Computed values

When Cu2InGaO4 (P-3m1) is calculated with SevenNet-0+D3(BJ) (machine-learned potential), the lowest optical phonon frequency at Γ (imaginary shown as negative) is 29.63 cm-1.
We ran DFT-PBE on Nb₃VC₂ (P3m1) (remark: doubtful: the k-mesh, or the interpolation on it, may be too coarse) and found that its lowest optical phonon frequency at Γ (imaginary shown as negative) is 59.50 cm-1.
We ran DFT-PBEsol on zircon-type yttrium phosphate and found that its lowest optical phonon frequency at Γ (imaginary shown as negative) is 112.2 cm-1, its mean clamped-ion dielectric constant is 3.349, its direction-averaged n(0) is 1.830 and its double refraction (ne − no) is 0.111. When YPO4 (I41/amd) is measured, the refractive index is 1.72 and the size of the birefringence is 0.095 (xenotime, at 589 nm).
We ran DFT-PBEsol on Al6P5N (P31m) (+2.4% biaxial strain in the (0001) plane, other dimensions held) and found that its lowest optical phonon frequency at Γ (imaginary shown as negative) is 115.0 cm-1, its mean clamped-ion dielectric constant is 8.563 and its direction-averaged n(0) is 2.926.